Calculated properties

Crystal & Symmetry & Case & Theory & Remark & Result \\
\hline
Se₅SnTe₅Zr₄ & P3m1 & - & MVS & - & electronic DOS in a window of about ±0.4 eV centered on the Fermi energy 0.151 states/eV per atom \\
MoO₈W₂ & Amm2 & point defect N_O (site 2 of 6), 12.5% N & r2SCAN & - & electronic DOS in a window of about ±0.4 eV centered on the Fermi energy 0.128 states/eV per atom \\
Ca₄LaSr₂ & P3m1 & - & PBEsol+SOC & - & electronic DOS in a window of about ±0.4 eV centered on the Fermi energy 1.439 states/eV per atom \\
SbSn₄Sr₃ & I4/mcm & - & HSE06 & - & electronic DOS in a window of about ±0.4 eV centered on the Fermi energy 0.429 states/eV per atom \\
rock-salt HfN & Fm-3m & As substituting for N, 1 in 27 & r2SCAN & - & electronic DOS in a window of about ±0.4 eV centered on the Fermi energy 0.291 states/eV per atom \\
BFe & P6̄m2 & - & HISS & - & electronic DOS in a window of about ±0.4 eV centered on the Fermi energy 0.259 states/eV per atom \\
BaLaPd₂Sb₂ & P3̄m1 & point defect Va_Pd×, 24-atom cell & HSE06 & doubtful & electronic DOS in a window of about ±0.4 eV centered on the Fermi energy 0.292 states/eV per atom \\
AuCuSn₃ & P1̄ & - & r2SCAN & - & electronic DOS in a window of about ±0.4 eV centered on the Fermi energy 0.408 states/eV per atom \\
Ag₂Al₅Sr & Immm & point defect Cd_Ag, 1 in 8 & AM05 & - & electronic DOS in a window of about ±0.4 eV centered on the Fermi energy 0.309 states/eV per atom \\
Mn2Fe4Pt3Ni3 & P4mm & Cu substituting for Ni (site 3 of 3), 16.7% Cu & r2SCAN & - & electronic DOS in a window of about ±0.4 eV centered on the Fermi energy 0.664 states/eV per atom; degree of spin polarisation around E_F -56.42 %; total magnetic moment per cell 46.52 Bohr magnetons; largest local spin magnetic moment μ_spin 3.947 Bohr magnetons \\
AsMn₂Sb & P6̄m2 & - & HSE06 & - & electronic DOS in a window of about ±0.4 eV centered on the Fermi energy 0.324 states/eV per atom; degree of spin polarisation around E_F 6.64 %; largest local spin magnetic moment μ_spin 3.847 Bohr magnetons \\
Ba4Cu3 & C2/m & - & PBEsol & - & electronic DOS in a window of about ±0.4 eV centered on the Fermi energy 0.860 states/eV per atom; Hill shear modulus 8.70 GPa; VRH-averaged elastic modulus E 22.43 GPa; Poisson's ratio (Voigt–Reuss–Hill average) 0.290; speed of sound (longitudinal, polycrystalline) 2.433 km s⁻¹; v_t (polycrystal) 1.324 km s⁻¹ \\
CuHf₅Zn₄ & P4/mmm & point defect Va_Zn× (site 2 of 2), 40-atom cell & r2SCAN & - & electronic DOS in a window of about ±0.4 eV centered on the Fermi energy 0.676 states/eV per atom \\
AgZn₂Zr₃ & P4/mmm & point defect Va_Zr× (8-fold site), 24-atom cell & PBEsol & - & electronic DOS in a window of about ±0.4 eV centered on the Fermi energy 0.906 states/eV per atom \\
C₄NbSi₂Ti & P3m1 & - & optB88-vdW & - & electronic DOS in a window of about ±0.4 eV centered on the Fermi energy 0.277 states/eV per atom \\
Mo₆Nb₅Ti & Immm & - & r2SCAN & - & electronic DOS in a window of about ±0.4 eV centered on the Fermi energy 0.858 states/eV per atom \\